compound & space group & system & functional & result \\
\hline
FeCo$_{3}$Si$_{4}$ & No. 146 & Co$_\text{Si}$[0] center (next to 5 Co, 2 Fe and 6 Si), 32-site supercell & PBEsol & electronic DOS in a window of about ±0.4 eV centered on the Fermi energy 0.710 states/eV per atom; spin polarisation near the Fermi level -22.04 %; net spin magnetic moment per cell 7.071 μB; maximum atom-resolved spin moment 1.688 μB \\
CuAu-type NbIr & - & Ag$_\text{Ir}$ center, sublattice concentration 1/16 & TM & electronic DOS in a window of about ±0.4 eV centered on the Fermi energy 0.774 states/eV per atom \\